YVNi [P4/nmm] / r2SCAN / ΔEf -0.11 eV/atom